Calculated properties

MgSn5O6 (space group P4mm, tetragonal), +2% biaxial strain in the (001) plane, other dimensions held
functional: HSE06@PBE
calculated direct gap Eg,dir: 2.087 eV

SrSiF6 (space group R-3, rhombohedral)
functional: sX-LDA
calculated direct gap Eg,dir: 10.26 eV
median energy of optical transitions: 20.57 eV

LaF2I (space group R-3m, rhombohedral)
functional: HSE06+D3
calculated direct gap Eg,dir: 4.789 eV

Cd3PbSeTe3 (space group P3m1, trigonal)
functional: evGW0@r2SCAN
calculated direct gap Eg,dir: 1.531 eV

BeSiAs2 (space group Amm2, orthorhombic)
functional: HSEsol
calculated direct gap Eg,dir: 0.653 eV
hole effective mass (harmonic mean over directions): 0.301 m_0

Sr2SiCN4 (space group C2/m, monoclinic)
functional: HSE06@PBE
calculated direct gap Eg,dir: 2.859 eV

nitronium nitrate (N2O5), at 0.5 GPa
functional: HSE06+D3
calculated direct gap Eg,dir: 3.128 eV

Mg2Zn2S2TeSe (space group Pm)
functional: SOGGA11-X
calculated direct gap Eg,dir: 3.880 eV
median energy of optical transitions: 8.720 eV

SnPSe (space group Pnna, orthorhombic), -1% biaxial strain in the (001) plane
functional: hybrid DFT (HSE06)
calculated direct gap Eg,dir: 2.222 eV

Mg2Al2Se5 (space group P-3m1, trigonal), at 3 GPa
functional: HSE06+D3
calculated direct gap Eg,dir: 2.443 eV
hole effective mass (harmonic mean over directions): 0.636 m_0

Sr2ZrTiO6 (space group P21/c, monoclinic), on the lattice of Sr2ZrSnO6
functional: DFT (PBEsol)
calculated direct gap Eg,dir: 2.547 eV

Y4Bi2Se9 (space group P-1, triclinic)
functional: GW (G₀W₀@r2SCAN)
calculated direct gap Eg,dir: 2.715 eV